Simulation summary

According to r²SCAN+rVV10, In1 Mn2 Na1 S4 [I-42m] has a hole mass (harmonic mean over directions) of 2.023 m_e and a largest spin moment on one atom of 4.287 μB.
According to mBJ, Al1 B1 N2 [P3m1] (at 4 GPa) has a hole mass (harmonic mean over directions) of 0.882 m_e.
According to DFT (PBEsol), Ag1 Al1 S2 [P3m1] has a hole mass (harmonic mean over directions) of 0.751 m_e.
At the DFT (PBE) level, ordered MgSn0.5Si0.5O3 [R3] (remark: doubtful) shows a hole mass (harmonic mean over directions) of 2.115 m_e.
According to DFT (r2SCAN), C1 Sn1 [R3m] (+0.75% biaxial strain in the (0001) plane) has a hole mass (harmonic mean over directions) of 0.178 m_e.
At the DFT (PBEsol) level, WO3 [P21/c] (remark: doubtful) shows a hole mass (harmonic mean over directions) of 1.830 m_e.
According to DFT (PBEsol), ordered Si1.5Ge1.5N4 [Pm] has a hole mass (harmonic mean over directions) of 1.288 m_e.
At the DFT (PBE) level, ordered Na0.5Li0.5TaO3 [R3] (-3% biaxial strain in the (10-10) plane) (remark: doubtful) shows a hole mass (harmonic mean over directions) of 2.518 m_e and an energy relative to the unstrained cell of 18.29 meV/atom.